Calculated properties

Task: estimate the LAK on r2SCAN geometries result for a Zn atom (bonded to 4 O; 2.78 Å from the defect) at an O vacancy holding one H (charge +1; as H on metal; the missing O was bonded to 3 In and 1 Zn; nearest metals In at 2.0 Å, Zn at 2.3 Å, In at 2.4 Å, In at 2.5 Å and Zn at 2.8 Å) in amorphous In-Ga-Zn oxide (In:Ga:Zn = 2:1:3) (remark: such values missed their lab check; a learned potential made the glass).
Answer: QCC C_Q for Zn-67 21.5 MHz

Q: What does ωB97M-V/C-PCM//B3LYP-D4 give for the oxidation of the Si–Si bond in the silicon cluster model Si(SiH3)F2-SiH3 by HO2⁻ in aqueous solution (1 M etchant, 2 extra explicit solvent waters, competing path to the lowest found, oxidation in multiple steps) (remark: this method missed its lab check; rough, as a constrained structure stands in for a saddle)?
A: The free energy of activation ΔG_act (25 °C, max. rise from reactants or any prior minimum) is 35.6 kJ mol⁻¹.

Q: What does HSE06 give for an O vacancy with added Cl near the interface of amorphous HfO2 on amorphous SiO2 (2.7 Å into the amorphous HfO2 from interface 1) (remark: one site in one model; the glass itself may hold the carrier; this method missed its lab check)?
A: The thermodynamic charge-state transition energy (0/-1) measured from the valence band top of amorphous HfO2 is 4.82 eV and the thermodynamic charge-state transition energy (-1/-3) measured from the valence band top of amorphous HfO2 is 5.06 eV.

Q: What does HSE06 on r2SCAN geometries give for a Zn atom (bonded to 5 O; to 4 O without the defect; 3.75 Å from the defect) at interstitial H (charge -1; as H on metal; nearest metals Zn at 1.7 Å, Zn at 1.7 Å, Zn at 1.7 Å, Zn at 3.3 Å and Zn at 3.4 Å) in a-InZnO (In:Zn = 1:5) (remark: such values missed their lab check; a learned potential made the glass; usually not the lowest form at this charge)?
A: The QCC C_Q for Zn-67 is 19.0 MHz.

Q: What does r2SCAN on HSE06 geometries give for a Hg_Ga center in α-gallium nitride (charge 0, spin 1/2, about Cs symmetry, nucleus: N with 3 Ga at 1.94 to 1.95 Å and 1 Hg at 2.32 Å, with the most spin) (remark: in a test radical the isotropic part was over 25% off the all-electron value)?
A: The a_iso(¹⁴N) is 34.9 MHz and the ¹⁴N dipolar HFCC A_dip (A∥ = A_iso + 2A_dip) is 23.5 MHz.

Q: What does r2SCAN-D4/SMD//B3LYP-D4 give for the aqueous reaction Si(NH2)3-NH2 + OH⁻ (Si–N scission, SiN_x cluster model) (no additional explicit waters, 1 M etchant, associative pathway) (remark: this method missed its lab check; the change with temperature is unreliable; with so few waters the barrier may be far off; ωB97M-V's Si-N barriers are far below those from measured etch rates)?
A: The base-10 logarithm of the per-bond Eyring rate in s⁻¹ at 80 °C and an etchant concentration of 1 mol L⁻¹ is 1.3.

Task: estimate the r²SCAN result for an O atom (bonded to 1 Ga and 2 Zn; 2.55 Å from the defect) at an O vacancy with one H 2.3 Å away (charge -1; as H on metal; the missing O was bonded to 1 Ga and 3 Zn; the metals nearest to the vacant site are Ga at 1.5 Å, Zn at 1.7 Å, Zn at 1.7 Å, Zn at 2.6 Å and In at 3.4 Å) in amorphous indium gallium zinc oxide with an atomic ratio of In:Ga:Zn = 1:3:6 (remark: such values missed their lab check; a learned potential made the glass; metals trap two of the electrons, and in HSE06 such forms are almost never as stable as charge +1).
Answer: oxygen-17 quadrupolar coupling C_Q 4.94 MHz and quadrupolar asymmetry parameter η_Q 0.82

Q: What does PBEsol give for the band of the rock of NH2 bonded to Hf and Si (mixed with the twist of NH2 bonded to Hf and Si; one mode per cell) at the reacting site before the step N-HfCl3* + N2H4 → N-HfCl2(NHNH2)* + HCl (earlier: HfCl4 binds at N-H and loses Cl as HCl) on NH2/NH-terminated β-Si3N4(0001) (6.0 NH2 nm⁻², 6.0 NH nm⁻²) (cell covering 1.5 square nanometres) (remark: not checked against measurements; less sure, as it couples to atoms that were held; rough, from few k-points)?
A: The IR intensity per cell summed over both in-plane directions is 150 km/mol.